Calculated properties

Calculations on the etch reaction CuCl2(s) + 2 HBr(g) → CuBr2(g) + 2 HCl(g) of bulk CuCl2 [C2/m] with RPBE//r2SCAN+rVV10 (remark: only r2SCAN+rVV10 has a lab check's verdict) yield an overall reaction energy per atom removed of 0.07 eV.
Calculations on the etch reaction AlF3(s) + 2 HCOOH(g) → AlF(HCOO)2(g) + 2 HF(g) of AlF3(s) [R-3c] with ωB97M-V//r2SCAN+rVV10 (remark: only r2SCAN+rVV10 has a lab check's verdict) yield an overall reaction energy per atom removed of 3.04 eV.
With RPBE//r2SCAN+rVV10, we obtain for the reaction Co* + 2 Cl* + 2 Hacac(g) → Co vacancy + Co(acac)2(g) + 2 HCl(g) at a top Co atom (originally bonded to 5 Cl) on (10-14) surface of CoCl2 (surface area of 1.49 nm² per cell) (remark: r2SCAN+rVV10 missed its lab check on which materials etch; another spin state is close in energy; its electronic state is in doubt) an overall reaction energy per atom removed of 0.81 eV.
With rev-vdW-DF2//r2SCAN+rVV10, we obtain for the reaction Mg* + 2 F* + HBr(g) → Mg vacancy + MgFBr(g) + HF(g) at a top Mg atom (originally bonded to 5 F) on (110) surface of MgF2 (surface area of 1.58 nm² per cell) (remark: r2SCAN+rVV10 missed its lab check on which materials etch) an overall reaction energy per atom removed of 5.20 eV.
With HSE06-D3(BJ)//r2SCAN+rVV10, we obtain for the etch reaction NiCl2(s) + CH3OH(g) → NiCl(OCH3)(g) + HCl(g) of NiCl2(s) [R-3m] (remark: only r2SCAN+rVV10 has a lab check's verdict) an overall reaction energy per atom removed of 3.26 eV.
With RPBE//r2SCAN+rVV10, we obtain for the reaction Hf* + 4 F* + 4 NH3(g) → Hf vacancy + Hf(NH2)4(g) + 4 HF(g) at a top Hf atom (originally bonded to already come out onto the surface, 6.3 Å from its site, and has 6 F) on fluorinated monoclinic HfO2(-111), with 18.3 F per nm² (in a rebuilt form of the surface, 1.31 nm² cell) (remark: r2SCAN+rVV10 missed its lab check on which materials etch; the surface has many rebuilt forms, and lower ones may exist; the surface is metastable, as it has a lower form) an overall reaction energy per atom removed of 6.07 eV.
With RPBE//r2SCAN+rVV10, we obtain for the reaction Hf* + 4 Htfac(g) → Hf vacancy holding 4 H + Hf(tfac)4(g) (tfac = trifluoroacetylacetonate) at a top Hf atom (originally bonded to 6 O) on adsorbate-free m-HfO2(-111) (surface area of 1.31 nm² per cell) (remark: r2SCAN+rVV10 missed its lab check on which materials etch) an overall reaction energy per atom removed of -1.06 eV.
Calculations on the reaction Al* + 3 F* + Si(CH3)3(OCH3)(g) → Al vacancy + AlF2(OCH3)(g) + SiF(CH3)3(g) at a top Al atom (originally bonded to 4 F and 2 O) on a-AlOF (on a reconstructed surface, cell area 1.39 nm²) with ωB97M-V//r2SCAN+rVV10 (remark: r2SCAN+rVV10 missed its lab check on which materials etch; one site of one small amorphous model) yield an overall reaction energy per atom removed of 5.34 eV.